Computed values

Q: What does HSE06 hybrid DFT give for KLaTi2O6 (space group I-42m)?
A: The cell volume per atom is 11.8 A^3/atom.

Q: What does r2SCANh give for Lu₂Hf₆O₁₅ (space group #1)?
A: The computed minimum direct band gap is 5.98 eV, the computed Eg (with SOC) is 5.91 eV, the theoretical density is 10.33 g/cm³ and the decomposition energy ΔEd (compound minus competing phases) is 16 meV atom⁻¹.

Task: estimate the r2SCAN meta-GGA result for CsRh₃PbSe₂ (space group #166).
Answer: cell volume per atom 27.7 A^3/atom

Task: estimate the r2SCAN meta-GGA result for Fe₂BeGe₂ (space group #62).
Answer: maximum on-site magnetic moment 2.16 Bohr magnetons, Js 0.00 T, magnitude of the spin polarization at the Fermi level 0.0 % and min(E_non-FM) − EFM -103 meV per magnetic atom

Task: estimate the HSE06 hybrid DFT result for YInTe₂ (space group #160).
Answer: computed minimum direct band gap 1.69 eV

Q: What does r2SCAN+rVV10 give for BaLaAuTe₃ (space group #63)?
A: The formation energy is -1.53 eV atom⁻¹.

Task: estimate the r2SCAN+rVV10 result for Nb3SeBr7 (space group P3m1).
Answer: cell volume per atom 25.8 A^3/atom

Experimentally, SnO (P4/nmm) has a cohesive energy of 833 kJ/mol (heats of formation). Experimentally, SnO (tetragonal, P4/nmm) has a density of 6.446 g/cm³ (273 K).
Task: estimate the DFT (PBE) result for SnO (space group #148).
Answer: theoretical density 4.86 g/cm³, decomposition energy ΔEd (compound minus competing phases) 45 meV atom⁻¹ and cohesive energy per atom 4.36 eV atom⁻¹